Li4Cu3Ni3Te2O16 (Cm), neutral O vacancy / r2SCAN / ΔM$_{tot}$ per vacancy: -0.06 Bohr magnetons